At the DD-PBE0 on HSE06 geometries level, the sulfur–vacancy pair in diamond-cubic Ge (at the measured lattice, charge +1, spin 1/2, about Cs symmetry, nucleus: Ge with 4 Ge at 2.44 to 2.48 Å, 5.85 Å from the atom with the most spin, mean of 2 alike) (remark: probably depends on the cell's size; sensitive to the k-mesh; rough, as it's sensitive to the k-mesh; the isotropic part lacks core polarization) shows an a_iso(⁷³Ge) of -8.62 MHz and a ⁷³Ge anisotropic hf coupling A_aniso (A∥ = A_iso + 2A_aniso) of -2.11 MHz.